First-principles data

Formula; Symmetry; System; Theory; Remark; Result
dissociation of adsorbed cyclo[CH2CH2CHCHCH] into adsorbed cyclopentadiene and H on the Al-terminated (100) surface of RuAl; -; -; r2SCAN+rVV10//rev-vdW-DF2; the same calculation in rev-vdW-DF2 missed its lab check; forward activation barrier from the adsorbed reactant 1.17 eV
amorphous InGaZnO_x (In/Ga/Zn molar ratio 3/1/2); -; "O atom (bonded to 3 In; 3.27 Å from the defect) at an O vacancy holding one H (charge -1; as H on metal; the missing O was bonded to 3 In and 1 Zn; nearest metals In at 1.7 Å, In at 2.1 Å, In at 2.5 Å, In at 2.7 Å and Zn at 3.7 Å)"; LAK on r2SCAN geometries; "such values missed their lab check; a learned potential made the glass; it may ionize in a larger cell; metals trap two of the electrons, and in HSE06 such forms are almost never as stable as charge +1"; ¹⁷O quadrupolar coupling constant C_Q 3.92 MHz
am-InGaZnO4; -; "Zn atom (neighbours O at 1.89, 1.93 and 1.99 Å; nearest metal Ga at 2.91 Å; 2.24 Å from the defect) at an O vacancy (charge +1; the missing O was bonded to 2 In, 1 Ga and 1 Zn; nearest metals In at 2.0 Å, Zn at 2.2 Å, Ga at 2.3 Å, In at 2.8 Å and Zn at 3.2 Å)"; LAK on r2SCAN geometries; "a learned potential made the glass; it may ionize in a larger cell; this form is never the stable one in HSE06"; "s-like net spin within the atom's PAW radius 0.012 electrons; p-electron spin moment of the atom within its PAW sphere 0.020 electrons; d-projected spin population within the atomic PAW sphere 0.012 electrons"
gas-phase dissociative electron attachment e⁻ + Mo(CO)2(PMe3) → Mo(CO)2⁻ + PMe3; -; -; PBE0-D3(BJ)//ωB97X-D3(BJ); not checked against measurements; thermochemical threshold at 0 K 1.24 eV
H2O adsorbed on the clean m-ZrO2(001) surface; -; coverage 0.93 per nm², reacted: split into OH (on Zr) and H (on O), 1 O-H bond opened; rev-vdW-DF2//r2SCAN+rVV10; "the surface is metastable, as it has a lower form; other products may be lower"; E_ads for reactive adsorption from the gas phase (negative if exothermic) -2.21 eV
freestanding (101)-oriented tetragonal Hf0.5Zr0.5O2 (P42/nmc) thin film with a thickness of 5 cation layers; -; indices based on a 3.6 × 3.6 × 5.2 Å unit cell, layered Hf/Zr ordering, 1 adsorbed HF per face, 45 Å² surface cell; one-shot HSE06 on r2SCAN+rVV10 orbitals and geometries; not checked against measurements; "surface energy σ (mean of both faces, relative to the crystal and free HF at 0 K) 0.38 J/m²; energy measured from the monoclinic (P21/c) bulk and a reservoir of free HF at 0 K 234.0 meV per cation; energy of the parent bulk crystal relative to the bulk monoclinic (P21/c) phase 125.9 meV per cation; E_ads per HF on the clean slab (negative if exothermic) -2.239 eV"
Cl at the Cu(111)/α-Al2O3(0001) coincidence interface with Al-terminated α-Al2O3; -; solute on the most open Cu site, one per 0.72 nm², 13:4 cell match, 13.9° rotation, Al2O3 strain -4.2% and -4.2%; DFT-r2SCAN; "not checked against measurements; an idealized interface, with no sites tried inside the Al2O3; the cell's two interfaces act on each other across the thin layer"; impurity segregation energy with respect to the substitutional position in bulk Cu (negative = attractive) -1.40 eV
corundum-type Ga2O3; -; Zn-on-Ga substitution, charge state -1; DFT-HSE06; -; "nearest-neighbor Zn–O distance (3 O atoms) 1.98 angstrom; Zn–O stretching force constant for the 3 nearest O neighbors 5.7 eV/Å²; 4th to 6th shortest Zn–O interatomic distance 2.22 angstrom; Zn–O stretching force constant for the 4th to 6th nearest O atoms 0.4 eV/Å²"
cubic Ir; Fm-3m; substrate-free layer, 0.67 nm thick, parallel to the (111) plane, 3-atomic-layer slab, ordered F adsorption on the top side at a coverage of 7.8 × 10¹⁴ atoms/cm²; PBEsol on rescaled r2SCAN geometries; not checked against measurements; adsorption energy per F atom relative to ½ F2 (negative = bound, no ZPE) -2.45 eV
tetragonal Mo5Si3; I4/mcm; vacancy on the Mo sublattice, 16-fold site with m.. symmetry; RPBE + dilute-defect thermodynamics with r2SCAN vibrations; the same calculation in r2SCAN missed its lab check on diffusion in compounds; "log₁₀ of the thermal-equilibrium defect concentration per lattice site at 400 °C at exact stoichiometry -12.8; log10 ceq (per lattice site) at 400 °C, Mo-rich by 0.2 at.% -14.8; log10 ceq (per lattice site) at 400 °C, Si-rich by 0.2 at.% -10.4"
wurtzite AlN with In on 41.7% of the cation sites; -; stress-free, one quasi-random Al28In20N48 cell, uniform polarization reversal through the layered hexagonal structure; HSE06 on r2SCAN+rVV10 geometries; not checked against measurements; ferroelectric switching energy barrier 353.3 meV per formula unit
gas-phase reaction InH2(iPr) → InH + C3H8; -; -; transition-state theory on CCSD(T)//ωB97M-V; "not checked against measurements; a structure keeps a stray imaginary mode; a lower saddle may have been missed"; "log10(k∞/s⁻¹) at 200 °C -10.5; log10(k∞/s⁻¹) at 300 °C -6.3; log10(k∞/s⁻¹) at 400 °C -3.4"
a-In-Zn-O (cation ratio In:Zn = 1:2); -; "Zn atom (neighbours O at 1.89, 1.93 and 1.97 Å; nearest metal Zn at 2.77 Å; 2.26 Å from the defect) at an O vacancy (charge +1; the missing O was bonded to 2 In and 2 Zn; nearest metals In at 2.0 Å, Zn at 2.3 Å, Zn at 2.5 Å, In at 2.7 Å and Zn at 3.2 Å)"; LAK on r2SCAN geometries; "a learned potential made the glass; it may ionize in a larger cell; this form is never the stable one in HSE06"; "s-like net spin within the atom's PAW radius 0.020 electrons; p-electron spin moment of the atom within its PAW sphere 0.032 electrons; d-projected spin population within the atomic PAW sphere 0.012 electrons"
bare Ru(0001) surface versus a methylated amorphous SiO2 surface used to model SiOCH, with 2.8 Si-CH3 and 1.4 OH per nm²; -; "initial uptake of (1-ethyl-1,4-cyclohexadiene)(ethylbenzene)ruthenium after the inhibitor acetic acid (100 Pa; a full layer wherever it stays), precursor supplied at 10 Pa"; transition-state theory on rev-vdW-DF2//r2SCAN+rVV10 (no better than guessing on published processes); "this method missed its lab check on sticking probabilities; first steps on ideal surfaces, not a film's selectivity; one patch of a glass that a learned potential made; the limits are for a further step that takes 1 s or no time; the slab may have a lower form; this approach missed its lab check on selectivity; uptake on Ru(0001) is rough; uptake on SiOCH may be too low"; "lower bound on the base-10 logarithm of the uptake rate on Ru(0001) relative to SiOCH at 150 °C -19.6; lower bound on the base-10 logarithm of the uptake rate on Ru(0001) relative to SiOCH at 250 °C -15.4; lower bound on the base-10 logarithm of the uptake rate on Ru(0001) relative to SiOCH at 350 °C -12.5; upper bound for the uptake rate on Ru(0001) relative to that on SiOCH, as log10, at 150 °C -15.8; upper bound for the uptake rate on Ru(0001) relative to that on SiOCH, as log10, at 250 °C -9.8; upper bound for the uptake rate on Ru(0001) relative to that on SiOCH, as log10, at 350 °C -5.6"
hexagonal Co; P63/mmc; free-standing wire, 0.45 nm across and running along [0001],, 6 atoms in one repeat length; RPBE on rescaled PBEsol geometries; -; N(EF) 2.40 states/(eV atom)
Mo(110)-(2×1)-O (θ = 1/2, 3-fold hollow sites); -; "S atom (in C6H13S; bonded to C, and to 3 Mo of the surface) of reacted HexSH (split into C6H13S (on Mo) and H (on Mo)), areal coverage of 0.89 per square nanometer"; r2SCAN on r2SCAN+rVV10 geometries; other products may be lower; "ground-state QTAIM charge of S -0.50 e; Bader atomic charge q(S) in the core-hole final state, hole charge counted -0.42 e; Bader electrons gained by the adsorbate upon core-hole creation (overestimates the charge transfer) 0.78"
bcc W(110) roughened by a compact island of about half a monolayer of its own atoms; -; surface cell area 114 Å²; DFT-r2SCAN; not checked against measurements; "share of surface-reflected electrons that conserve k∥ 0.31; fraction of electrons reflected into a different band 0.35"
amorphous InGaZnO_x (In/Ga/Zn molar ratio 5/1/6); -; "Zn atom (bonded to 5 O; 3.85 Å from the defect) at interstitial H (charge -1; as H on metal; nearest metals Zn at 1.6 Å, Zn at 1.7 Å, In at 2.7 Å, In at 3.4 Å and Ga at 3.6 Å)"; HSE06 on r2SCAN geometries; "such values missed their lab check; a learned potential made the glass; usually not the lowest form at this charge; includes a lasting rearrangement of the glass"; ⁶⁷Zn NQCC (C_Q) 32.4 MHz
dissociative attachment of a free electron to BOCl (gas phase, products BCl⁻ and O); -; -; PBE0-D3(BJ)//ωB97X-D3(BJ); not checked against measurements; thermochemical threshold at 0 K 8.12 eV
GaN(0001), with OH on three in four of the top Ga atoms and H2O on the rest; -; "band of the wag of OH2 bonded to Ga (mixed with the bend of OH bonded to Ga; the higher in wavenumber of 2 such; 2 modes per cell), 1.0 nm² cell"; r2SCAN+rVV10; the slab has an unscreened polarization field; "harmonic vibrational frequency of the band's lowest mode 1068 cm-1; harmonic frequency ω of the band's highest-frequency mode 1087 cm-1"
oxygen vacancy in a metal-insulator-metal structure with amorphous Al2O3 and Ru(0001) electrodes; -; in the a-Al2O3 dielectric, 5.5 Å from the terminating plane of the electrode at interface 2, first shell of 3 Al, density per area 10.5×10¹³ cm⁻²; DFT-r2SCAN; one site in one model; "ΔN_Bader of the electrode due to the defect (positive for electrons gained) 1.30; shortest Al-Al distance across the vacancy 2.98 angstrom"
OH-terminated a-WO3 (4.1 OH/nm²) as a model for tungsten native oxide; -; "reaction O-[C3H9Si]* + Hf(NMe2)4 → O-Hf(NMe2)3* + [C3H9Si]NMe2 (Hf(NMe2)4 = tetrakis(dimethylamido)hafnium) at a full inhibitor layer of (dimethylamino)trimethylsilane (bound by SiMe3(NMe2) + H* → SiC3H9* + C2H7N; 2.7 per nm²), A = 1.46 nm² per cell"; r2SCAN+rVV10; "not checked against measurements; a surface atom is drawn up, over an unknown barrier; one patch of a glass that a learned potential made"; "energy of the adsorbed products relative to the separated reactants 0.53 eV; net reaction energy with reactants and products at infinite separation 0.56 eV"
1H-TaS2 monolayer, free-standing, with one top-side S point vacancy and one Sr atom; -; -; RPBE on rev-vdW-DF2 geometries; not checked against measurements; "out-of-plane diffusion barrier across the sheet from the top side, from the landing site 5.47 eV; Ea for penetration of the sheet from below, from the landing site 5.46 eV"
Si–O bond cleavage in SiH3–OSiH3 (hydrogen silsesquioxane cluster model) by HF with H3O⁺ in aqueous solution; -; 3 more waters included explicitly, 1 mol dm⁻³ etchant with its components already associated, proceeds associatively; ωB97M-V/SMD//B3LYP-D4; "this method missed its lab check; the change with temperature is unreliable"; "ΔG‡ at 80 °C (maximum rise in G from the reactants or any prior minimum) 64.6 kJ mol⁻¹; log10 of the per-bond transition state theory rate in s⁻¹ at 80 °C with 1 M preformed etchant complex 3.3"
Cu2O; Pn-3m; vacancy of Cu next to interstitial H, in its lowest form at each charge; DFT-r2SCAN; not checked against measurements; "minimum principal component of the elastic dipole tensor for q = 0 (positive = expansive) -13.7 eV; intermediate eigenvalue of the elastic dipole tensor in charge state 0 (positive for lattice expansion) -12.2 eV; maximum eigenvalue of the elastic dipole tensor Pij for q = 0 (positive = expansive) -12.2 eV"
nickel–selenium neutral-atom pair in isolation; -; lowest-lying state found, measured from the free-atom dissociation limit; scalar-relativistic r2SCAN; not checked against measurements; "interatomic potential at 0.25 Å 9761.6 eV; interatomic potential at 0.3 Å 6429.1 eV; interatomic potential at 0.35 Å 4285.6 eV; interatomic potential at 0.4 Å 2911.8 eV; interatomic potential at 0.45 Å 2057.5 eV; interatomic potential at 0.5 Å 1503.5 eV"
gas-phase dissociation SbH2(NHMe) → SbH(NHMe) + H; -; -; ωB97M-V//ωB97X-D3(BJ); not checked against measurements; energy required to break the bond at T = 0 K 2.68 eV
AlCl2(a) → AlCl(a) + Cl(a) on RhAl(110)-Al/Rh; -; -; rev-vdW-DF2; this method puts whole depositions too far uphill; energy of reaction with all species adsorbed separately -0.09 eV
gaseous W(CH3O)(OH)Cl4; -; -; ωB97X-D3(BJ); -; dipole moment μ 2.09 D
HfO2; Pca21; C on O's site, charge +1, spin 1/2, on the O site with 4 Hf at a mean 2.18 Å, about C1 symmetry, nucleus: O with 1 C at 1.44 Å and 4 Hf at 2.13 to 2.74 Å, 1.44 Å from the atom with the most spin; DFT-HSE06; the electron may be partly the host's own; atomic p spin population ρp (PAW sphere) 0.075 electrons
methyl-functionalized amorphous SiO2 (model of SiOCH) with 2.8 Si-CH3/nm² and 1.4 OH/nm²; -; "reaction O-[C3H9Si]* + MoO2Cl2 → O-MoOCl2(O[C3H9Si])* at a full inhibitor layer of (dimethylamino)trimethylsilane (bound by SiMe3(NMe2) + H* → SiC3H9* + C2H7N; 0.7 per nm²), 1.45 nm² periodic slab, gas held at 10 Pa"; transition-state theory on optB88-vdW//r2SCAN+rVV10; "not checked against measurements; one patch of a glass that a learned potential made; the slab may have a lower form; with estimated vibrations"; log10 of the first-order rate constant for reaction of the adsorbed species, in s⁻¹, at 400 °C -0.4
initially bare Si(100), with buckled dimers (p(2×2)), then modified (added F: 13.5 per nm²); -; recoil ejection of SiF3 from the surface, kick along the outward normal to the group SiF3 as a whole, which has 1 Si-Si bond to the surface and whose Si lies 1.24 Å below the highest atom, 1.18 nm² cell at 0 K; HSE06 on r2SCAN geometries; the same calculation in r2SCAN missed its lab check on differences between elements' cohesive energies; energy to remove a neutral SiF3 fragment to infinity without any relaxation 2.88 eV